Simulation summary

Formula	Symmetry	System	Functional	Result
FeNb4Se8	C2/m	two-dimensional structure, 1L	DFT-LDA	mean density of states in a window of roughly ±0.2 eV centred on E_F 0.449 states/eV per atom
ZnMgGe2O6	R3	-	rigid-ion Morse (force field)	stiffness matrix element C44 59.94 GPa; frequency of the highest optical mode at Γ in the computed cell 865.0 cm-1; ν_VRH 0.295; polycrystalline P-wave velocity 7.432 km s⁻¹; polycrystalline shear wave velocity 4.004 km s⁻¹; Debye temperature from elastic wave velocities 621.3 K
(11-20)-oriented NiCoSi4 surface	R-3m	7.5 Å thick film	DFT (PBE)	vacuum work function 4.97 eV
In2PBi	R3m	(11-20) surface, 8.8 Å film	DFT (PBEsol)	average nearest-neighbor distance ⟨d_NN⟩ 2.631 angstrom; distance between the top and bottom atomic planes of the slab 7.962 angstrom; minimum atomic pair distance r_min 2.539 angstrom
(11-20)-oriented Cu3Ni surface	R-3m	7.5 Å thick film	DFT (PBEsol)	average nearest-neighbor distance ⟨d_NN⟩ 2.416 angstrom; distance between the top and bottom atomic planes of the slab 6.149 angstrom; minimum atomic pair distance r_min 2.324 angstrom
CoFeMoCr3B4	Pm	-	DFT (PBE)	formation energy -0.39 eV atom⁻¹
Ti4S4TeSe3	P3m1	two-dimensional structure, 2-layer stack	PBE+D3(BJ)	cleavage energy 0.56 J/m2
Hg2AsI	R3m	two-dimensional structure, 2-layer stack	r²SCAN+D4	mean density of states in a window of roughly ±0.2 eV centred on E_F 0.063 states/eV per atom